DFT results

We ran transition-state theory on rev-vdW-DF2//r2SCAN+rVV10 (no better than guessing on published processes) on the initial uptake of tricarbonyl(trimethylenemethane)ruthenium after the inhibitor bis(dimethylamino)dimethylsilane (100 Pa; a full layer wherever it stays) on bare Pt(111) versus methylated amorphous SiO2 (a model of SiOCH), with 2.8 Si-CH3 and 1.4 OH per nm² (precursor partial pressure 10 Pa) (remark: this method missed its lab check on sticking probabilities; first steps on ideal surfaces, not a film's selectivity; one patch of a glass that a learned potential made; the slab may have a lower form; this approach missed its lab check on selectivity; uptake on Pt(111) may be too high; uptake on SiOCH may be too high) and found that its log10 of the Pt(111)/SiOCH uptake rate ratio at 250 °C is 19.1 and its log10 of the Pt(111)/SiOCH uptake rate ratio at 350 °C is 16.7.